## cubic silicon ditelluride (space group Pa-3)
HSE results
V/N: 25.3 A^3/atom

## tetragonal Al2 Mo2 Ti1 (space group P4/mbm)
MS-B86bl results
V/N: 15.6 A^3/atom

## hexagonal Cd1 Ga2 Hf1 O6 (space group P-6m2)
r²SCAN results
V/N: 12.7 A^3/atom

## triclinic Ca1 Ge1 Se4 Sn1 Sr1 (space group P-1)
GGA-PBEsol results
remark: doubtful: it relaxed to a cell whose proportions differ from the given one's by over 8%
V/N: 26.4 A^3/atom